Computed values

Mg5AgSn4 [P4/mmm], (110) surface, 7.0 Å film
functional: HSE06 hybrid DFT
remark: doubtful: it includes the strain energy of another functional's geometry
surface energy σ: 0.6 J/m^2